Q: What does r2SCAN meta-GGA give for Mg₃Pt₁₇Ga₄ (space group Pmmm, No. 47)?
A: The density is 16.91 g/cc, the energy above the lowest-energy combination of other phases is 28 meV/atom, the cohesive energy E_c is 5.29 eV/atom and the density of states at the Fermi level is 0.53 per eV per atom.

Task: estimate the r²SCAN+rVV10 result for Sc2Te3 (space group C2/m) (no spin).
Answer: density 5.28 g/cc and cohesive energy E_c 4.59 eV/atom
As measured, Sc2Te3 (hexagonal) has a density of 5.29 g/cm³ (298 K). As measured, Sc2Te3 (phase not stated) has a cohesive energy of 4.38 eV per atom (heats of formation).

Q: What does r2SCAN meta-GGA give for Ce₂AsO₂ (space group Pnma, No. 62)?
A: The density is 6.95 g/cc, the energy above the lowest-energy combination of other phases is 52 meV/atom, the cohesive energy E_c is 6.22 eV/atom and the density of states at the Fermi level is 1.39 per eV per atom.

Q: What does r2SCAN meta-GGA give for CoPt₂ (space group I4₁/amd, No. 141)?
A: The density is 17.53 g/cc, the energy above the lowest-energy combination of other phases is 26 meV/atom and the cohesive energy E_c is 5.49 eV/atom.